First-principles data

sodium manganese palladium oxide Na2Mn2PdO6 (space group No. 12) / r2SCAN+U / field gradient Vzz (Na): -1.16 ×10²¹ V/m² / field gradient's asymmetry (Na): 0.63 / quadrupole coupling size (Na): 2.91 MHz / highest NQR line (Na): 1.55 MHz / field gradient Vzz (Mn): 2.16 ×10²¹ V/m² / field gradient's asymmetry (Mn): 0.27
KCaNpBr6 (space group P-31c) / r2SCAN+U / magnetisation: 0.14 T
intermetallic Y2PdAg (space group No. 123) / DFT (r2SCAN) / interband ε2 (0.5 eV): 31 / interband ε2 (0.75 eV): 17 / interband ε2 (1 eV): 13 / interband ε2 (1.25 eV): 10 / interband ε2 (1.5 eV): 7.0 / interband ε2 (2 eV): 7.4
actinium gallium oxide Ac3Ga6O14 (space group No. 150) / DFT (r2SCAN) / resistivity times mean free path along worst axis: 96.6 ×10⁻¹⁶ Ω m² / spin polarisation of current: -100 %
barium silver zinc germanide Ba2AgZn4Ge3 (space group No. 115) / DFT (r2SCAN) / mean Bader charge (Ba): 1.23 e / mean Bader charge (Ag): -0.39 e / mean Bader charge (Zn): 0.09 e / mean Bader charge (Ge): -0.81 e
intermetallic Y2PdPt (space group No. 11) / DFT (r2SCAN) / field gradient Vzz (Pd): -6.39 ×10²¹ V/m² / field gradient's asymmetry (Pd): 0.40 / quadrupole coupling size (Pd): 102 MHz / highest NQR line (Pd): 29.7 MHz
manganese vanadium chloride Mn2VCl6 (space group No. 12) / r2SCAN+U+rVV10 / volume: 22.4 Å³/atom
CsRb3Cd2Pb2 (space group Pm) / DFT (r2SCAN) / elastic constant (C46): 3.1 GPa